Calculated properties

Task: estimate the HSE06 result for Cu$_2$ZnIn$_2$S$_5$ [Cm, no. 8].
Answer: volume 21 Å³ per atom

Task: estimate the r2SCAN+rVV10 result for Se$_2$S$_7$ [P3$_1$, no. 144].
Answer: volume 28 Å³ per atom

Q: What does r2SCAN+D4 give for Sc3RhS6 [C2/c]?
A: The volume is 20 Å³ per atom.

Task: estimate the r2SCAN result for Mo$_6$CdB$_6$ [I$\bar{4}$m2, no. 119].
Answer: volume 11 Å³ per atom

Q: What does HSE06+D3 give for YInSe$_2$ [R$\bar{3}$m, no. 166]?
A: The volume is 27 Å³ per atom.

Q: What does r2SCAN give for Hf3TaVSi3N [P-31m]?
A: The volume is 15 Å³ per atom.

Q: What does r2SCAN give for Re$_4$C$_2$N [P6$_3$/mmc, no. 194]?
A: The volume is 11 Å³ per atom.

Q: What does r2SCAN give for Zr$_{12}$PtC$_8$Bi$_8$ [R$\bar{3}$m, no. 166]?
A: The volume is 20 Å³ per atom.